Within ωB97M-V//ωB97X-D3(BJ), the gas-phase dissociation MgCp(iPr)⁺ → MgCp⁺ + iPr (remark: not checked against measurements) is found to have a dissociation energy (T = 0 K) of 1.46 eV.
Within DFT (PBEsol), the polar Pca2₁ phase of Hf0.5Zr0.5O2 with 12.5 cat.% Gd and compensating vacancies on 3.12% of O sites (coherent with the (111) plane of the polar phase at -2% biaxial strain, in its own most stable orientation, one SQS supercell (Hf14Zr14Gd4O62)) (remark: not checked against measurements) is found to have a relative energy (polar Pca2_1 film = 0) of -0.2 meV per formula unit.
An ordered monolayer of the amine C12H27N (R-NH2 → RNH2*, R = dodecyl) on pristine Rh(111) (packing density 5.36 molecules/nm², 1 per supercell) was studied in optB88-vdW on rev-vdW-DF2 geometries (remark: this kind of calculation missed its lab check; such changes were mostly too negative; noisy by about 0.05 eV), where its work function change upon coating equals -3.36 eV.
Within rev-vdW-DF2//r²SCAN+rVV10, the etch step (*N)(*O)2Si(NH2) + HF(g) + NH3(g) → (*N)(*O)SiF(NH2) + *OH + NH3(g) (HF breaking the Si-O back bond, with NH3 as the proton's relay) on amorphous Si2N2O with surface concentrations [NH2] = 1.7 nm⁻², [OH] = 3.4 nm⁻² and [NH] = 3.4 nm⁻² (at the silicon atom that originally has 1.63 and 1.64 Å Si-O bonds and 1.71 and 1.72 Å Si-N bonds, losing the 1.63 Å bond, 1.18 nm² per cell) (remark: not checked against measurements; its edge-sharing tetrahedra may be unusually reactive; one patch of a glass that a learned potential made; one site of one small amorphous model; the surface is metastable, as it has a lower form) is found to have a relative energy of the separated products (separated reactants = 0) of -0.27 eV and a relative energy of the adsorbed product state (separated reactants = 0) of -1.12 eV.
Within r2SCAN meta-GGA, a Zn atom (bonded to 3 O and 1 H; to 4 O without the defect; 1.65 Å from the defect) at interstitial H (charge -1; as H on metal; nearest metals Zn at 1.6 Å, Zn at 1.7 Å, In at 3.3 Å, Zn at 3.5 Å and In at 3.6 Å) in amorphous In-Zn mixed oxide with a molar In-to-Zn ratio of 1:1 (remark: not checked against measurements; a learned potential made the glass; usually not the lowest form at this charge; without the cell's charged background, about 0.2 eV higher per unit of positive charge; with the core hole its sign may differ) is found to have a ΔEB(Zn 1s, initial state) with respect to the pristine-film Zn average of 0.47 eV and a change in the atom's initial-state Zn 1s binding energy on introducing the defect of 0.35 eV.
The reaction Al* + 3 F* + CH3CN(g) → Al vacancy + AlF3(CH3CN)(g) at a top Al atom (originally bonded to 6 F) on α-AlF3(01-12) at its sixfold site (1.92 nm² cell) was studied in RPBE//r²SCAN+rVV10 (remark: not checked against measurements), where its overall reaction energy per atom removed equals 2.18 eV.
CH3 adsorbed on Al-terminated Al3Ti(110) precovered with 8.6 CH3 per nm² (slab cell with a surface area of 1.4 nm²) was studied in rev-vdW-DF2 (remark: the surface itself rearranges; the layer rearranges into a lower form than its reference; an adsorbed state may be short-lived; the layer has a lower arrangement that the search missed; the layer is metastable), where its shortest adsorbate-to-substrate C–Al bond distance equals 2.03 Å and its intra-adsorbate C–H bond length equals 1.10 Å.
The etch reaction CoO(s) + 2 CH3COOH(g) → Co(CH3COO)2(g) + H2O(g) of bulk CoO in Fm-3m was studied in HSE06-D3(BJ)//r²SCAN+rVV10 (remark: only r2SCAN+rVV10 has a lab check's verdict; another spin state is close in energy), where its overall reaction energy per atom removed equals 0.89 eV.
An O atom (neighbours Ga at 1.92 Å (which has 5 O), In at 2.06 Å (5 O), In at 2.19 Å (5 O); 2.34 Å from the defect) at interstitial H (charge -1; as H on metal; nearest metals Zn at 1.6 Å, In at 1.9 Å, Zn at 2.4 Å, Zn at 2.5 Å and Ga at 2.9 Å) in amorphous In-Ga-Zn-O (In:Ga:Zn = 2:1:3) was studied in r2SCAN meta-GGA (remark: such values missed their lab check; a learned potential made the glass; usually not the lowest form at this charge), where its ¹⁷O NMR quadrupolar coupling parameter C_Q equals 5.85 MHz and its electric field gradient asymmetry parameter equals 0.37.
Within r²SCAN + T-matrix, a C substitutional on In in cubic indium(III) oxide (In site with C2 symmetry, charge state +1, C relaxed off-site, resembling a vacancy-interstitial pair) (remark: not checked against measurements; the defect's scattering is probably a little low; a charged defect's resonance can depend on the cell's size; rough, as an atom is too loosely held to be harmonic) is found to have a lowest phonon scattering resonance frequency (sharp or broad) from phase-shift analysis of 2.3 THz.
a single O atom inserted into amorphous Ni60Nb40 (in one cell, at the highest saddle of the easiest endless path, with nearby atoms Ni 1.89, Nb 2.02, Nb 2.03, Ni 2.17, Nb 2.29, Nb 2.57 Å away, without zero-point energy) was studied in RPBE on rescaled r²SCAN geometries (remark: not checked against measurements; a most stable site has a host atom moved to another place, and a lower one may have been missed; an unconverged hop may be higher; for H in metallic glasses such barriers are mostly above the measured ones; a learned potential made the glass), where its diffusion activation energy ED equals 1.56 eV.
Zn at the (21-31) twin boundary in hcp Ru (Γ = 1/0.93 atoms/nm²) was studied in DFT (PBEsol) (remark: the same calculation in r2SCAN missed its lab check), where its ΔE_seg for the most stable segregation site, bulk Ru substitutional reference (negative = attractive) equals -0.63 eV.
A complex of a N substitutional on P and a P-on-In antisite in indium phosphide (charge 0, C3v symmetry, local vibrational mode: the 5th highest of 7 found about its light atoms, mostly of atoms other than the defect's N and P, in a phonon gap) was studied in r2SCAN meta-GGA (remark: further local modes may be missing), where its fraction of the mode's kinetic energy on one P atom 2.28 Å from the defect P (largest among 3 such atoms) equals 0.30, its 2nd largest fractional contribution to the kinetic energy of the mode among the 3 phosphorus atoms 2.28 Å from the defect's phosphorus atom equals 0.29 and its proportion of the mode's vibrational kinetic energy localized on one P neighbor 2.28 Å from the P of the defect (3rd highest of 3 such neighbors) equals 0.27.
Within DD-r²SCAN, Ta on Hf's site next to interstitial H in monoclinic HfO2 in P21/c (net spin 0 μB at charge 0 and 1 μB at charge -1) is found to have a mass-weighted atomic displacement between the relaxed 0 and -1 charge states of 1.81 amu^½ Å and a ΔR_max between charge states 0 and -1 of 0.17 Å.
Within r²SCAN+rVV10, a loss peak (mostly the O-H stretch of hydrogen-bonded OH bonded to two Zr) in the infrared difference spectrum (after less before, reacting groups only, field normal to the surface, 20 cm-1 line width) of the step O-HfCl3* + H2O → O-HfCl2(OH)* + HCl (earlier: HfCl4 binds at O-H and loses Cl as HCl) on hydroxylated m-ZrO2(-111) with 4.5 bridging OH/nm² (1.3 nm² per periodic cell) (remark: such values missed their lab check in r2SCAN+rVV10; the product may have lower forms) is found to have a harm. freq. of 3635 1/cm.
Within r²SCAN+rVV10, HCOOH adsorbed on Cl-terminated Si(111), with one Cl on each top Si atom (adsorbed as the whole molecule, 0.87 per square nanometre) (remark: not checked against measurements) is found to have an energy of adsorption, negative when adsorption is favorable of -0.23 eV.
A substitutional Se dopant in diamond (carbon) (total magnetization (μB): 1 for q = -1, 0 for q = -2, metastable minimum for q = -1) was studied in HISS, where its mass-weighted atomic displacement between the relaxed -1 and -2 charge states equals 2.00 amu^½ Å and its ΔR_max between charge states -1 and -2 equals 0.32 Å.
The band of the up-and-down vibration of H bonded to three Ir (one mode per cell) at the reacting site before the step NMe2* + H* → HNMe2 (earlier: HNMe2 dissociates at a bond to H) on bare Ir(111) (1.0 nm² cell) was studied in rev-vdW-DF2 (remark: not checked against measurements), where its infrared intensity I⊥ (per cell, field perpendicular to the surface plane) equals 0.1 km/mol.
One Ne atom in ZrSiO4 (amorphous) (at one cell's bottleneck, in a ring of 5 Zr, 4 Si and 9 O atoms, centred 2.06 Å from the nearest atom of the undisturbed glass, closest contact Ne to O 2.34 Å) was studied in r²SCAN on r²SCAN+rVV10 geometries (remark: not checked against measurements; a learned potential made the glass), where its permeation barrier (highest point on the lowest-barrier path through the glass, relative to the free gas) equals 0.90 eV and its overall diffusion barrier along the optimal minimum-energy path (MEP) through the glass, referenced to the lowest-energy site equals 0.81 eV.
Within CCSD(T)//ωB97X-D3(BJ), Pt(CO)3(PH3)(g) dissociating to Pt(CO)3(g) and PH3(g) (remark: not checked against measurements) is found to have a bond dissociation energy at 0 K of 0.67 eV.
Within PBE0-D3(BJ)/SMD//B3LYP-D4, the aqueous reaction H2O + Si(OH)3(Si(GeH3)3) → Si(OH)4 + SiH(GeH3)3 (undissociated molecules at 1 mol/L in pure water, no explicit solvent) (remark: checked against only a few measurements) is found to have a ΔrG(25 °C) of -94.9 kJ mol⁻¹.
An O atom (bonded to 4 Zn at 1.94 to 2.14 Å) in amorphous In-Zn mixed oxide with a molar In-to-Zn ratio of 1:5 (defect-free, melt-quenched sample 4) was studied in r2SCAN meta-GGA (remark: such values missed their lab check; a learned potential made the glass), where its ¹⁷O NMR quadrupolar coupling parameter C_Q equals 1.30 MHz and its electric field gradient asymmetry parameter equals 0.45.
Within PBE0-D3(BJ)/SMD//B3LYP-D4, Ge–Si bond cleavage in Ge(SiH3)2(OH)-SiH3 (a cluster model of SiGe) by NH2O⁻ in aqueous solution (1 M etchant, 3 more waters treated explicitly, associative channel) (remark: this method missed its lab check; ωB97M-V's barriers for Ge and SiGe are far above those from measured etch rates) is found to have a Gibbs energy of activation at 25 °C taken as the largest increase from the reactants or any preceding minimum of 96.4 kJ mol⁻¹ and a log10(k_Eyring/s⁻¹) per bond at 25 °C with 1 mol/L etchant of -4.1.
Within PBEsol on rescaled r²SCAN geometries, a free-standing (10-10) slab, 1.78 nm thick, of ditantalum nitride in P-3m1, No. 164 ([1-210] transport at 300 K, 20-atomic-layer slab with two Ta-terminated surfaces, each cleaved 0.89 Å above the underlying Ta layer) (remark: not checked against measurements; functionals differ widely on its moments) is found to have a Sharvin conductance per unit width of 12.4 G₀/nm, a specific ballistic conductance Gb/A of 0.543 ×10¹⁵ S/m², a Sharvin conductance per unit area relative to the bulk value of 0.785 and a conductivity relative to bulk at the same constant relaxation time of 0.424.